Simulation summary

crystal	symmetry	case	theory	result
PtTlPb	P4/mbm	-	r²SCAN+rVV10	average volume per atom 22.6 Å³/atom
Ti4Ta2Sn3C4	P-6m2	-	DFT-LDA	net spin moment 0.00 μB/atom
In3Te2 (0001)	P-3m1, trigonal	-	BEEF-vdW, on RPBE's structures	E_ads of CO (BEEF-vdW) -0.08 eV; E_ads of COOH (BEEF-vdW) 0.30 eV; BEEF-vdW adsorption energy difference (CO minus COOH) -0.38 eV
K4Cu2Te2S	Pbcn, orthorhombic	-	r2SCAN meta-GGA	heat of formation -0.88 eV/atom
NiPd7	Fm-3m	(111) surface	r2SCAN meta-GGA	surface energy per unit area 1.54 J m⁻²
OsSbS	Fdd2, orthorhombic	-	a fit to the RPA's screening (on r²SCAN's bands)	range-separation parameter 1.39 Å⁻¹
KMgMnAs2	I-4m2	-	r2SCAN meta-GGA	net spin moment 0.80 μB/atom
beta-Sr2SiO4	P21/c, monoclinic	-	HSE06 hybrid DFT	average volume per atom 14.1 Å³/atom